## Pbcn CaNb2O6(100) on P-3m1 Ba5Nb4O15(0001)
r²SCAN+rVV10 results
work of separation per unit area: 1.59 J/m2
shortest nearest-neighbour distance across the interface: 2.29 angstrom
interfacial dipole: -1.28 eV

## Tl(0001) on Y2Si2O7(111) (thortveitite structure)
r²SCAN+rVV10 results
remark: this method failed a lab check: a work of adhesion's change between two substrates
interface separation energy: 0.48 J/m2
work of adhesion (limited to the metal's work of cohesion): 0.48 J/m2
contact angle θ: 89 degrees